formula & space group & theory & S-wave velocity of the polycrystalline material [km/s] & Debye temperature (elastic) [K] \\
\hline
Sc2In3GaN6 & C2/m & GGA-PBEsol & 3.941 & 576.5 \\